DFT results

Formula & Space group & Method & Band gap by r2SCANh [eV] \\
\hline
Ba$_{16}$HgMn$_{7}$I$_{48}$ & P$\bar{1}$ & r²SCANh & 2.61 \\
Ba$_{8}$Ni$_{7}$SnF$_{32}$ & P1 & r²SCANh & 4.28 \\
Ca$_{8}$ZnFe$_{6}$SnSi$_{16}$O$_{48}$ & C2 & r²SCANh & 2.67 \\
Gd$_{3}$Ta$_{12}$SbO$_{36}$ & Cm & r²SCANh & 3.94 \\
NiSi$_{64}$ & R$\bar{3}$m & r²SCANh & 0.95 \\